Crystal & Space group & System & Theory & Remark & Result \\
\hline
HfWS2Te2 & No. 187 & ε_biax = -1% in the (0001) plane & revPBE & - & N(E) within ~0.2 eV of EF 0.536 states/eV per atom \\
LuTe & No. 216 & - & PBEsol & - & N(E) within ~0.2 eV of EF 0.615 states/eV per atom; average Fermi velocity 5.090 10⁵ m/s; energy relative to the rock-salt phase 464.4 meV/atom \\
ZnGe2SiO5 & No. 156 & - & r2SCAN+rVV10 & - & N(E) within ~0.2 eV of EF 0.120 states/eV per atom \\
GaAg2Sn & No. 225 & under 12 GPa pressure & r2SCAN & - & N(E) within ~0.2 eV of EF 0.383 states/eV per atom; average Fermi velocity 12.51 10⁵ m/s \\
W7Nb & No. 10 & - & r2SCAN & - & N(E) within ~0.2 eV of EF 0.379 states/eV per atom \\
Al2Ga2N3Sb & No. 6 & - & r2SCAN & - & N(E) within ~0.2 eV of EF 0.088 states/eV per atom \\
AlCu & P-6m2 & +2% uniaxial strain along [1-100], other dimensions held & PBEsol & - & N(E) within ~0.2 eV of EF 0.253 states/eV per atom; average Fermi velocity 8.397 10⁵ m/s; strain energy per atom 3.158 meV/atom; axial stress under uniaxial loading (tensile positive) 3.208 GPa \\
alpha-WB & - & - & rev-vdW-DF2 & - & N(E) within ~0.2 eV of EF 0.306 states/eV per atom \\
Ac2ZnHg & Fm-3m & - & LDA & - & N(E) within ~0.2 eV of EF 0.984 states/eV per atom \\
Cu6SnGa & Pmm2 & - & optB88-vdW & - & N(E) within ~0.2 eV of EF 0.294 states/eV per atom \\
Fe4SeTe3 & P4mm & -3% uniaxial strain along [100] & PBE+D3(BJ) & - & N(E) within ~0.2 eV of EF 0.654 states/eV per atom; degree of spin polarisation around EF 18.54 %; maximum local spin moment 2.056 μB; strain energy per atom 3.155 meV/atom; axial stress under uniaxial loading (tensile positive) -1.666 GPa \\
Cr3Si-type Mo3Si & - & - & LDA & doubtful & N(E) within ~0.2 eV of EF 0.509 states/eV per atom \\
Ga3Y & No. 221 & - & PBE & - & N(E) within ~0.2 eV of EF 0.404 states/eV per atom; Hill-averaged shear modulus GH 36.60 GPa; VRH-averaged elastic modulus E 92.69 GPa; elastic constant C11 114.3 GPa; elastic constant C12 41.93 GPa; elastic constant C44 36.90 GPa \\
Mo4Nb3 & No. 12 & - & SCAN & - & N(E) within ~0.2 eV of EF 0.504 states/eV per atom \\
Al5CoNbTi & No. 123 & - & WC+SOC & - & N(E) within ~0.2 eV of EF 0.674 states/eV per atom \\
InCa3 & No. 225 & ε_biax = +2% in the (001) plane & r2SCAN & - & N(E) within ~0.2 eV of EF 0.674 states/eV per atom; average Fermi velocity 4.206 10⁵ m/s; strain energy per atom 2.349 meV/atom; average in-plane normal stress (+ tensile, − compressive) 0.619 GPa \\
MoZrN2 & No. 164 & cell parameters taken from NbMoN2 & PBE & - & N(E) within ~0.2 eV of EF 0.288 states/eV per atom \\
AuCuAl4 & I422 & - & r2SCAN & - & N(E) within ~0.2 eV of EF 0.317 states/eV per atom \\
TaNb3Se6 & Pm & +2% biaxial strain in the (001) plane, other dimensions held & PW91+SOC & - & N(E) within ~0.2 eV of EF 0.465 states/eV per atom \\
VHfSe4 & No. 65 & uniaxial strain ∥ [100]: +3% & PBEsol & - & N(E) within ~0.2 eV of EF 0.609 states/eV per atom; degree of spin polarisation around EF 76.81 %; maximum local spin moment 1.042 μB; strain energy per atom 6.123 meV/atom; axial stress under uniaxial loading (tensile positive) 3.035 GPa \\
WZrS2Te2 & P-6m2 & - & LDA (VWN) & - & N(E) within ~0.2 eV of EF 0.593 states/eV per atom \\
In2Ag2PF & No. 99 & under 10 GPa pressure & r2SCAN & - & N(E) within ~0.2 eV of EF 0.254 states/eV per atom \\
SiC & No. 194 & - & r2SCAN & - & N(E) within ~0.2 eV of EF 0.093 states/eV per atom \\
NbSnPb2O6 & No. 123 & - & PBE & - & N(E) within ~0.2 eV of EF 0.374 states/eV per atom \\
InGa2AlSe6 & R3 & +1.6% biaxial strain in the (0001) plane, other dimensions held & optB88-vdW & doubtful & N(E) within ~0.2 eV of EF 0.018 states/eV per atom \\
TiS2 & No. 164 & ε_biax = +1.5% in the (0001) plane & PBEsol & doubtful & N(E) within ~0.2 eV of EF 0.173 states/eV per atom \\
Zr3HfN4 & No. 65 & [100]–[001] shear strain: +3.38% & MS2 & - & N(E) within ~0.2 eV of EF 0.330 states/eV per atom \\
Hf2PdH2 & I4/mmm & +3% biaxial strain in the (001) plane & LDA & - & N(E) within ~0.2 eV of EF 0.680 states/eV per atom \\
Hf4VN5 & R-3m & - & rVV10 & - & N(E) within ~0.2 eV of EF 0.416 states/eV per atom \\
ZnSn2CuO4 & No. 99 & - & MS2 & - & N(E) within ~0.2 eV of EF 0.208 states/eV per atom \\
MoW2Zr & No. 10 & - & PBE & - & N(E) within ~0.2 eV of EF 0.789 states/eV per atom; average Fermi velocity 4.908 10⁵ m/s; Hill-averaged shear modulus GH 78.51 GPa; VRH-averaged elastic modulus E 210.3 GPa; Poisson's ratio (Voigt–Reuss–Hill average) 0.340; longitudinal sound velocity vl (polycrystalline) 4.898 km/s \\
Mo6NbTa & No. 123 & cell parameters taken from TaNbCo6 & RPBE & - & N(E) within ~0.2 eV of EF 0.816 states/eV per atom \\